Calculated properties

amorphous In-Ga oxide (In:Ga = 3:1), O atom (bonded to 2 In and 2 Ga; 3.22 Å from the defect) at an O vacancy (charge +2; the missing O was bonded to 2 In and 2 Ga; nearest metals Ga at 2.2 Å, Ga at 2.3 Å, In at 2.3 Å, In at 2.4 Å and Ga at 3.6 Å) by r2SCAN (remark: such values missed their lab check; a learned potential made the glass) -> electric quadrupole coupling constant C_Q of the O-17 nucleus 3.20 MHz, asymmetry parameter η of the electric field gradient tensor 0.27
non-crystalline Ga-Zn oxide of metal composition Ga:Zn = 2:1, O atom (bonded to 1 Ga and 2 Zn; 3.88 Å from the defect) at an O vacancy holding one H (charge -1; as H on metal; the missing O was bonded to 2 Ga and 1 Zn; nearest metals Ga at 1.8 Å, Ga at 1.9 Å, Ga at 3.1 Å, Ga at 3.1 Å and Zn at 3.3 Å) by r2SCAN (remark: such values missed their lab check; a learned potential made the glass; metals trap two of the electrons) -> electric quadrupole coupling constant C_Q of the O-17 nucleus 4.27 MHz, asymmetry parameter η of the electric field gradient tensor 0.78
amorphous mixed oxide of indium, gallium and zinc in the atomic proportions 1:4:1, O atom (bonded to 3 Ga; 2.34 Å from the defect) at interstitial H (charge -1; as H on metal; nearest metals Ga at 1.6 Å, Zn at 2.4 Å, Ga at 2.8 Å, Zn at 2.9 Å and Ga at 3.0 Å) by LAK on r2SCAN geometries (remark: such values missed their lab check; a learned potential made the glass; usually not the lowest form at this charge) -> electric quadrupole coupling constant C_Q of the O-17 nucleus 5.33 MHz
non-crystalline In-Zn oxide of metal composition In:Zn = 1:1, O atom (bonded to 3 In and 1 Zn; 2.86 Å from the defect) at an O vacancy holding two H (charge 0; as two H on metals; the missing O was bonded to 3 In; nearest metals In at 1.9 Å, In at 2.3 Å, In at 2.4 Å, Zn at 3.2 Å and Zn at 3.3 Å) by HSE06 on r2SCAN geometries (remark: such values missed their lab check; a learned potential made the glass; includes a lasting rearrangement of the glass) -> electric quadrupole coupling constant C_Q of the O-17 nucleus 2.01 MHz
non-crystalline In-Zn oxide of metal composition In:Zn = 1:2, O atom (bonded to 1 In and 3 Zn at 1.95 to 2.15 Å), pristine structure from quench run 6 by r2SCAN (remark: such values missed their lab check; a learned potential made the glass) -> electric quadrupole coupling constant C_Q of the O-17 nucleus -2.35 MHz, asymmetry parameter η of the electric field gradient tensor 0.85
amorphous In-Ga oxide (In:Ga = 1:2), O atom (bonded to 1 In and 2 Ga; 2.70 Å from the defect) at an O vacancy with two H 3.5 and 4.1 Å away (charge 0; as two H on metals; the missing O was bonded to 1 In and 2 Ga; the metals nearest to the vacant site are Ga at 2.0 Å, In at 2.0 Å, Ga at 2.3 Å, In at 3.0 Å and In at 3.5 Å) by HSE06 on r2SCAN geometries (remark: such values missed their lab check; a learned potential made the glass) -> electric quadrupole coupling constant C_Q of the O-17 nucleus 6.86 MHz
non-crystalline In-Ga oxide of metal composition In:Ga = 2:1, O atom (bonded to 2 In and 1 Ga; 2.45 Å from the defect) at interstitial H (charge -1; as H on metal; nearest metals In at 1.9 Å, In at 2.3 Å, Ga at 3.0 Å, Ga at 3.1 Å and In at 3.2 Å) by r2SCAN (remark: such values missed their lab check; a learned potential made the glass; usually not the lowest form at this charge) -> electric quadrupole coupling constant C_Q of the O-17 nucleus 5.56 MHz, asymmetry parameter η of the electric field gradient tensor 0.58
amorphous mixed oxide of indium, gallium and zinc in the atomic proportions 3:2:1, O atom (bonded to 3 In and 1 Ga; 2.65 Å from the defect) at an O vacancy holding two H (charge +2; as one H on metal and a hydroxyl; the missing O was bonded to 3 In and 1 Ga; nearest metals In at 2.1 Å, In at 2.2 Å, Ga at 2.4 Å, In at 2.4 Å and Ga at 3.7 Å) by r2SCAN (remark: such values missed their lab check; a learned potential made the glass; the sign means little, as η is near 1) -> electric quadrupole coupling constant C_Q of the O-17 nucleus 1.82 MHz, asymmetry parameter η of the electric field gradient tensor 0.93
amorphous In-Ga-Zn oxide (In:Ga:Zn = 2:3:1), O atom (bonded to 1 In and 2 Ga at 1.88 to 2.21 Å), defect-free, quenched sample 3 by r2SCAN (remark: such values missed their lab check; a learned potential made the glass) -> electric quadrupole coupling constant C_Q of the O-17 nucleus 3.81 MHz, asymmetry parameter η of the electric field gradient tensor 0.50
amorphous In-Ga-Zn oxide (In:Ga:Zn = 1:3:2), O atom (bonded to 1 In and 2 Ga at 1.84 to 2.18 Å), defect-free, quenched sample 8 by r2SCAN (remark: such values missed their lab check; a learned potential made the glass) -> electric quadrupole coupling constant C_Q of the O-17 nucleus 4.64 MHz, asymmetry parameter η of the electric field gradient tensor 0.44
amorphous Ga2O3, O atom (bonded to 3 Ga; 3.63 Å from the defect) at an O vacancy (charge +2; the missing O was bonded to 3 Ga; nearest metals Ga at 2.1 Å, Ga at 2.1 Å, Ga at 2.2 Å, Ga at 3.1 Å and Ga at 3.1 Å) by r2SCAN (remark: such values missed their lab check; a learned potential made the glass) -> electric quadrupole coupling constant C_Q of the O-17 nucleus 5.17 MHz, asymmetry parameter η of the electric field gradient tensor 0.20
amorphous mixed oxide of indium, gallium and zinc in the atomic proportions 1:1:2, O atom (bonded to 4 Zn; 3.15 Å from the defect) at interstitial H (charge +1; as a hydroxyl; nearest metals Ga at 2.4 Å, Zn at 2.5 Å, Ga at 2.7 Å, Zn at 2.8 Å and In at 2.9 Å) by HSE06 on r2SCAN geometries (remark: such values missed their lab check; a learned potential made the glass) -> electric quadrupole coupling constant C_Q of the O-17 nucleus -2.11 MHz
amorphous In-Ga-Zn oxide (In:Ga:Zn = 3:1:1), O atom (bonded to 1 In, 2 Ga and 1 Zn at 1.90 to 2.31 Å), defect-free, quenched sample 6 by r2SCAN (remark: such values missed their lab check; a learned potential made the glass) -> electric quadrupole coupling constant C_Q of the O-17 nucleus 3.39 MHz, asymmetry parameter η of the electric field gradient tensor 0.43
amorphous mixed oxide of indium, gallium and zinc in the atomic proportions 1:2:1, O atom (bonded to 1 In and 2 Ga at 1.82 to 2.15 Å), pristine structure from quench run 7 by HSE06 on r2SCAN geometries (remark: such values missed their lab check; a learned potential made the glass) -> electric quadrupole coupling constant C_Q of the O-17 nucleus 6.59 MHz
non-crystalline Ga-Zn oxide of metal composition Ga:Zn = 1:2, O atom (bonded to 4 Zn; 3.44 Å from the defect) at an O vacancy holding one H (charge +1; as H on metal; the missing O was bonded to 4 Zn; nearest metals Zn at 1.7 Å, Zn at 2.0 Å, Zn at 2.2 Å, Zn at 2.7 Å and Zn at 3.2 Å) by HSE06 on r2SCAN geometries (remark: such values missed their lab check; a learned potential made the glass) -> electric quadrupole coupling constant C_Q of the O-17 nucleus 1.98 MHz
amorphous In-Ga-Zn oxide (In:Ga:Zn = 10:1:1), O atom (bonded to 3 In; 3.13 Å from the defect) at interstitial H (charge -1; as a hydroxyl; nearest metals Ga at 2.5 Å, In at 2.7 Å, In at 2.9 Å, In at 2.9 Å and In at 2.9 Å) by HSE06 on r2SCAN geometries (remark: such values missed their lab check; a learned potential made the glass; metals trap two of the electrons, and in HSE06 such forms are almost never as stable as charge +1) -> electric quadrupole coupling constant C_Q of the O-17 nucleus 5.09 MHz